According to SevenNet-l3i5 (machine-learned potential), Sc3Ta2NbC6 (C2/m) has a formation energy per atom of -0.71 eV atom⁻¹.
At the rVV10 level, Ta3NbS8 (R-3m) shows a formation energy per atom of -1.14 eV atom⁻¹.
According to HSE06, the (010) facet of La2In (No. 62) (5.5 Å thick film) has a density of electronic states g(E) within roughly 0.2 eV on either side of the Fermi level of 1.203 states/eV per atom.
At the PBEsol level, In substituting for Pb (next to 2 S and 4 Se) in Pb7S2Se2Te3 (P-1) (1 in 14) shows a calculated energy separation between the highest filled and lowest empty states of 0.000 eV.
At the PET-OMat-S (machine-learned potential) level, Ca6NiRhCu2 (No. 6) shows an atomic volume of 25.3 Å³/atom.
According to N12-SX, a sheet of Mo2S3Te (P2/m) (2 layers) has an E_vac − E_CBM of 3.21 eV.
At the SevenNet-0 (machine-learned potential) level, Rh5Zn4Si (No. 123) (remark: without LO-TO splitting) shows a highest Γ-point phonon frequency of 289 cm⁻¹.
At the PBEsol level, ZnGa3Al12 (No. 123) shows a density of electronic states g(E) within roughly 0.4 eV on either side of the Fermi level of 0.411 states/eV per atom.
At the GAM level, Ni3AgAl4 (No. 123) shows a density of electronic states g(E) within roughly 0.4 eV on either side of the Fermi level of 0.362 states/eV per atom.
According to PBEsol, the (110) facet of indium antimonide (No. 136) (8.4 Å thick film) has a calculated VBM–CBM gap of 0.00 eV. Measurements on bulk InSb (F-43m) find a band gap of 0.17 eV (298 K).
According to r2SCAN, the (010) surface of HfTi2GeO8 (Immm) (9.7 Å film) has an E_surf of 1.18 J/m^2.
At the PBEsol level, a neutral S vacancy (site 3 of 4) in Zn6S4SeTe (Cm) (36-atom cell, from the pure elements) shows an E_f of 3.48 eV.
At the PBEsol level, a neutral missing La atom in La2Cr2CSi2 (No. 139) (35-atom supercell) shows a density of electronic states g(E) within roughly 0.4 eV on either side of the Fermi level of 0.827 states/eV per atom.
At the PBEsol level, CsNaCd2Sb2 (No. 164) (remark: without LO-TO splitting) shows a highest Γ-point phonon frequency of 176 cm⁻¹.
According to r2SCAN+rVV10, Fe substituting for Mn in Ge2MnSe4 (R-3m) (1 in 4) has a cell parameter a of 3.699 Å, a c of 38.63 Å, an average bond length at the dopant site (6 nearest neighbors) of 2.551 Å and a volumetric strain based on volume per atom of -0.486 %.
According to PBEsol, the (001) facet of MgSc3In (No. 63) (9.3 Å thick film) has a workfunction of 3.58 eV.
At the r2SCAN level, Sr3Au2Pb4 (No. 12) shows a formation energy per atom of -0.61 eV atom⁻¹.
According to PBEsol, the (100) facet of HfZrTa2Si2 (No. 107) (3.8 Å thick film) has a workfunction of 4.02 eV.
At the mBEEF level, Sr5CaZn6 (C2/m) shows a density of electronic states g(E) within roughly 0.4 eV on either side of the Fermi level of 0.697 states/eV per atom.
According to r2SCAN+rVV10, a Cl-on-Se substitution (site 3 of 4) in GeSb4Se7 (No. 164) (1 out of 28) has a cell parameter a of 4.034 Å, a c of 22.55 Å, an average bond length at the dopant site (3 nearest neighbors) of 2.915 Å and a volumetric strain based on volume per atom of 0.986 %.
According to TASK, the (010) facet of P4N6O (No. 58) (3.4 Å thick film) has an E_vac − E_CBM of 4.31 eV.
According to PBEsol+DMFT, CoCu6 (No. 148) has a max. long-lived d moment (PM state) of 1.100 μB, a largest instantaneous d-shell magnetic moment of 1.629 μB and a QP mass enhancement of 2.817.
At the r2SCAN level, AuIn2SnBi (No. 156) shows a density of electronic states g(E) within roughly 0.2 eV on either side of the Fermi level of 0.446 states/eV per atom.
At the HSE06 level, the (110) surface of In2SeS (Pmn21) (7.6 Å film) shows an average nearest-neighbor distance ⟨dNN⟩ of 2.538 Å, a geometric slab thickness excluding atomic radii of 6.832 Å and a shortest nearest-neighbor distance of 2.459 Å.